{"formula": "zinc blende GeSi", "case": "v_Ge-v_Ge, ordered alloy phase", "xc": "HSE06", "remark": "v_Ge–v_Ge(0) can rearrange into a lower defect; v_Ge–v_Ge(-1) can rearrange into a lower defect", "trap level Et − Ev (0/−1) [eV]": 0.37, "trap depth Ec − Et (0/−1) [eV]": 0.73}
{"formula": "β-trisilicon tetranitride", "case": "v_N-O_N", "xc": "HSE06", "trap level Et − Ev (+2/0) [eV]": 2.00, "trap depth Ec − Et (+2/0) [eV]": 3.77, "trap level Et − Ev (0/−1) [eV]": 4.15, "trap depth Ec − Et (0/−1) [eV]": 1.62}
{"formula": "ZnIn2SnP4 (zinc indium tin phosphide)", "sg": "I-42m, #121", "case": "v_Zn defect", "xc": "r2SCAN with HSE06 band edges", "remark": "further charges may be stable", "trap level Et − Ev (+2/0) [eV]": 0.50, "trap depth Ec − Et (+2/0) [eV]": 0.95, "trap level Et − Ev (0/−2) [eV]": 0.54, "trap depth Ec − Et (0/−2) [eV]": 0.92}
{"formula": "CuIn3P2Te2", "sg": "P-4m2", "case": "Sn on In's site, site 1d at 0 0 0.5", "xc": "r2SCAN+rVV10 with HSE06 band edges", "trap level Et − Ev (+1/0) [eV]": 0.80, "trap depth Ec − Et (+1/0) [eV]": 0.01}
{"formula": "4H-carborundum", "case": "Cr_Si defect, Wyck. 2b, frac. coords. 1/3 2/3 0.25", "xc": "HSE06", "trap level Et − Ev (+1/0) [eV]": 0.08, "trap depth Ec − Et (+1/0) [eV]": 3.06, "trap level Et − Ev (0/−1) [eV]": 2.38, "trap depth Ec − Et (0/−1) [eV]": 0.76, "trap level Et − Ev (−1/−2) [eV]": 3.07, "trap depth Ec − Et (−1/−2) [eV]": 0.08, "experiment": "SiC (4H, P63mc): defect level below the conduction band = 0.18 eV (for Cr, donor), defect level below the conduction band = 0.18 eV (for Cr, acceptor), defect level below the conduction band = 0.15 eV (for Cr, acceptor), defect level below the conduction band = 0.18 eV (for Cr, double acceptor, (-/2-) charge transition, quasicubic site, 51Cr implanted, DLTS)"}
{"formula": "BeGe2N4Zn", "sg": "I-4, #82", "case": "v_N defect", "xc": "r2SCAN with HSE06 band edges", "trap level Et − Ev (+1/0) [eV]": 2.55, "trap depth Ec − Et (+1/0) [eV]": 1.28, "trap level Et − Ev (0/−1) [eV]": 3.21, "trap depth Ec − Et (0/−1) [eV]": 0.61}
{"formula": "Bi2DyIO4", "sg": "P4/mmm, #123", "case": "F_O defect", "xc": "r2SCAN with HSE06 band edges", "remark": "4f levels left out", "trap level Et − Ev (+1/0) [eV]": 2.17, "trap depth Ec − Et (+1/0) [eV]": 0.00}
{"formula": "In2Se2S", "sg": "I41md", "case": "interstitial S", "xc": "HSE06", "trap level Et − Ev (+2/0) [eV]": 0.18, "trap depth Ec − Et (+2/0) [eV]": 2.17, "trap level Et − Ev (0/−2) [eV]": 2.00, "trap depth Ec − Et (0/−2) [eV]": 0.35}